First-principles data

Q: What does DFT-r2SCAN give for orthorhombic BaMg$_2$Ga (Cmcm, orthorhombic)?
A: The ε$_2$^inter(3 eV) is 8.5 and the ε$_2$^inter(5 eV) is 3.5.

Q: What does DFT-r2SCAN give for rhombohedral Sr$_3$LaIr$_8$ (R3m, rhombohedral)?
A: The N(E$_F$) is 0.72 per eV per atom.

Task: estimate the r²SCAN shifted to the HSE06 gap result for trigonal FrNaPbF$_6$ (P312, trigonal).
Answer: direct optical absorption onset E$_{onset}$ at 1 μm⁻¹ 5.69 eV, theoretical optical absorption onset relative to E$_g$ 0.14 eV, direct optical absorption onset E$_{onset}$ at 10 μm⁻¹ 6.12 eV, linear absorption coefficient (direct transitions, 589 nm) 0.00 per μm and theoretical maximum power conversion efficiency of a 0.5 μm thick solar cell from direct absorption 0.0 %

Q: What does DFT-r2SCAN give for ScAuZn4 (P6/mmm)?
A: The bulk modulus K is 103 GPa.